{"compound": "Ni3Al", "space_group": "Pm-3m", "system": "interstitial He, most stable site, He next to 6 Ni", "method": "r2SCAN", "remark": "run without spin, though r2SCAN would give the crystal moments", "closest He-Ni contact [Å]": 1.75, "separation of the helium atom from the closest ideal He-neighboring nickel lattice site [Å]": 1.62}